Calculated properties

At the DFT-PBEsol level, GeSi(0 0 1) [Pmma] (film thickness: 5.5 Å, termination: H) shows a distance between the film's outermost nuclei other than H of 4.038 Å and a shortest distance between two atoms other than H of 2.368 Å.